Computed values

* monoclinic Pb6S3SeTe2 (P2/m): r2SCAN meta-GGA (remark: doubtful) electron band mass 0.17 mₑ
* trigonal Y6Cd2AlGaS14 (P3): DFT (PBEsol) electron band mass 0.57 mₑ
* orthorhombic Al2SnO5 (Cmcm): DFT (PBEsol) electron band mass 0.38 mₑ
* 3R-tungsten(IV) sulfide (R3m), 2D form, 1 monolayer: PBE+D3(BJ) electron band mass 0.32 mₑ
* scheelite-type lead molybdenum oxide: r2SCAN meta-GGA electron band mass 1.03 mₑ
* Na2K2H3Cl (I4/mmm): DFT (PBE) electron band mass 0.57 mₑ
* monoclinic MgNiCr2O8 (C2/m): DFT (PBEsol) electron band mass 2.36 mₑ
* Bi2SeSI2 (Pmc21): r2SCAN meta-GGA electron band mass 0.37 mₑ
* monoclinic SnHfGeSiO8 (P2): DFT-LDA electron band mass 0.31 mₑ
* MoTeSe (C2/m), sheet, 1 layer: r²SCAN+D3(BJ) electron band mass 0.52 mₑ
* Al2PAs (R3m): DFT-LDA electron band mass 0.31 mₑ
* monoclinic Ga2SeS (Cm), 2D form, 1 monolayer: r²SCAN+D3(BJ) electron band mass 0.33 mₑ
* tetragonal HfZrGeSiO8 (I-4): LAK electron band mass 4.83 mₑ
* trigonal Cs3ScV2O8 (P-3m1): DFT (PBE) electron band mass 1.25 mₑ
* BaSr3Mg2P3Cl3 (Cm): r2SCAN meta-GGA (remark: doubtful) electron band mass 0.36 mₑ
* CaMg2I6 (C2/m): DFT-LDA electron band mass 0.30 mₑ
* orthorhombic Li3PS2Se2 (Fmm2): DFT (PBE) (remark: doubtful) electron band mass 1.11 mₑ
* trigonal K3NaTe2O6 (P-3): DFT-LDA electron band mass 1.17 mₑ
* monoclinic SnPtSSe3 (C2/m): rev-vdW-DF2 electron band mass 0.63 mₑ
* Cd4Se2STe (Amm2): mBJ electron band mass 0.18 mₑ
* MgZnBr4 (P2/m): PBE+D4 electron band mass 0.34 mₑ
* orthorhombic dibarium stannate (Pbam): DFT (PBE) electron band mass 0.39 mₑ
* rhombohedral MgZnHf2O6 (R3): DFT (PBEsol) electron band mass 0.45 mₑ
* tetragonal Ti2CO2 (I-4m2): optB88-vdW electron band mass 0.72 mₑ
* cubic indium monophosphide (F-43m): GLLB-SC electron band mass 0.08 mₑ [measured: electron mass = 0.077 m_e (at Γ)]
* cubic ZnCdIn4O8 (F-43m): DFT (PBEsol) electron band mass 0.16 mₑ
* monoclinic cadmium metatantalate (C2/m): DFT (PBEsol) electron band mass 0.88 mₑ
* CsBiF6 (R-3): DFT-LDA electron band mass 0.92 mₑ
* tetragonal Ba2SnPbO6 (I4/m): DFT (PBEsol) electron band mass 0.33 mₑ
* orthorhombic diantimony triselenide (Pnma), 2D form, 2-layer slab: DFT-LDA (remark: doubtful) electron band mass 0.19 mₑ
* monoclinic Bi4I3Br (Cm): PBE+D3(BJ) electron band mass 0.16 mₑ
* rhombohedral caesium hexafluoroarsenate (R-3): PBEsol+D3(BJ) electron band mass 0.87 mₑ